Simulation summary

When V₂Pt (Fmmm, no. 69) is calculated with r2SCAN+rVV10, the density of states within about 0.2 eV of the Fermi level is 1.108 states/eV per atom and the mean Fermi velocity is 3.035 10⁵ m/s.
When HfTaGa (P4/nmm, no. 129) is calculated with r2SCAN, the density of states within about 0.2 eV of the Fermi level is 0.692 states/eV per atom, the Drude plasma energy (mean over directions) is 4.786 eV, the Drude plasma energy (in the basal plane) is 5.391 eV, the Drude plasma energy (along c) is 3.253 eV, the resistivity times mean free path, ρλ (mean over directions) is 10.98 10⁻¹⁶ Ω m² and the resistivity times mean free path, ρλ (in the basal plane) is 8.801 10⁻¹⁶ Ω m².
We ran WC on HfCuGe (P6₃mc, no. 186) (in the HfCuSn lattice) and found that its density of states within about 0.2 eV of the Fermi level is 0.381 states/eV per atom.
We ran PBEsol on AlSb (P6₃/mmc, no. 194) and found that its density of states within about 0.2 eV of the Fermi level is 0.377 states/eV per atom and its mean Fermi velocity is 7.823 10⁵ m/s.
When YZrSnC (P-6m2) (on the lattice of ScZrSnC) is calculated with r2SCAN+SOC, the density of states within about 0.2 eV of the Fermi level is 0.274 states/eV per atom.
We ran rVV10 on GeTe₂ (I4/mmm, no. 139) (in the SnTe₂ lattice) and found that its density of states within about 0.2 eV of the Fermi level is 0.516 states/eV per atom.
When Mg₂NiN₂ (C2/m, no. 12) is calculated with vdW-DF-cx, the density of states within about 0.2 eV of the Fermi level is 0.215 states/eV per atom.
We ran HSE06 on Mo (Im-3m, no. 229) (+1.6% isotropic strain within the (111) plane) and found that its density of states within about 0.2 eV of the Fermi level is 0.449 states/eV per atom and its mean Fermi velocity is 9.499 10⁵ m/s.
We ran TM on Ti₂Ta₅Hf (I4/mmm, no. 139) and found that its density of states within about 0.2 eV of the Fermi level is 1.734 states/eV per atom.
When IrPdCuAl (F-43m) (-0.5% uniaxial strain along [110]) is calculated with GAM, the density of states within about 0.2 eV of the Fermi level is 0.380 states/eV per atom, the mean Fermi velocity is 5.323 10⁵ m/s, the energy relative to the unstrained cell is 0.300 meV/atom and the uniaxial stress, positive in tension is -1.178 GPa.
When SrAuLiSi₂ (I-4m2, no. 119) is calculated with PBEsol, the density of states within about 0.2 eV of the Fermi level is 0.333 states/eV per atom, the shear modulus (Hill average) is 49.59 GPa, the Young's modulus (Hill average) is 121.5 GPa, the elastic constant C11 is 131.8 GPa, the elastic constant C12 is 27.38 GPa and the elastic constant C13 is 52.73 GPa.
We ran HSE06 on MoRuSi (I4mm, no. 107) and found that its density of states within about 0.2 eV of the Fermi level is 0.431 states/eV per atom and its mean Fermi velocity is 4.506 10⁵ m/s.
We ran r2SCAN on Zr4SiC2Sb (P-6m2) and found that its density of states within about 0.2 eV of the Fermi level is 0.451 states/eV per atom.
We ran mBEEF on SrPdCu₂ (R-3m, no. 166) (in the SrAgCu₂ lattice) (remark: doubtful) and found that its density of states within about 0.2 eV of the Fermi level is 0.372 states/eV per atom.
We ran PBEsol on NbNi₄Ga (C2/m, no. 12) (+2% isotropic strain within the (010) plane) and found that its density of states within about 0.2 eV of the Fermi level is 0.745 states/eV per atom, its energy relative to the unstrained cell is 4.736 meV/atom and its mean in-plane stress, positive in tension is 2.738 GPa.
We ran optB88-vdW on rock-salt GaTe (Fm-3m, no. 225) (-3% [111] uniaxial strain) and found that its density of states within about 0.2 eV of the Fermi level is 0.440 states/eV per atom, its mean Fermi velocity is 10.36 10⁵ m/s, its energy relative to the unstrained cell is 3.859 meV/atom and its uniaxial stress, positive in tension is -1.577 GPa.
When CaZrCo₂ (P4/mmm, no. 123) is calculated with HSE06 (remark: doubtful), the density of states within about 0.2 eV of the Fermi level is 0.625 states/eV per atom.
We ran r2SCAN+D3(BJ) on A15 Mo₃Sn (Pm-3n, no. 223) (-3% isotropic strain within the (001) plane) and found that its density of states within about 0.2 eV of the Fermi level is 0.543 states/eV per atom, its energy relative to the unstrained cell is 49.20 meV/atom and its mean in-plane stress, positive in tension is -17.00 GPa.
When Ca2Sn3Al (Cm) is calculated with r2SCAN, the density of states within about 0.2 eV of the Fermi level is 0.457 states/eV per atom.
We ran LDA on BaSi2 (P6/mmm) (+0.5% uniaxial strain along [11-20]) and found that its density of states within about 0.2 eV of the Fermi level is 0.558 states/eV per atom, its mean Fermi velocity is 5.512 10⁵ m/s, its energy relative to the unstrained cell is -0.011 meV/atom and its uniaxial stress, positive in tension is 0.022 GPa.
When ordered Ti₀.₂₅Hf₀.₂₅Zr₀.₅ (Cmmm, no. 65) is calculated with WC, the density of states within about 0.2 eV of the Fermi level is 1.547 states/eV per atom and the mean Fermi velocity is 4.033 10⁵ m/s.
We ran LDA on fluorite-type CoSi2 (Fm-3m) (+6.75% shear strain between [110] and [001]) and found that its density of states within about 0.2 eV of the Fermi level is 0.346 states/eV per atom, its mean Fermi velocity is 7.231 10⁵ m/s, its energy relative to the unstrained cell is 17.48 meV/atom and its shear stress is 6.540 GPa.
We ran WC on AuZn (P-6m2, no. 187) (in the AuAl lattice) and found that its density of states within about 0.2 eV of the Fermi level is 0.394 states/eV per atom.
We ran optPBE-vdW on CdMgPt2Al (I-4m2) and found that its density of states within about 0.2 eV of the Fermi level is 0.240 states/eV per atom.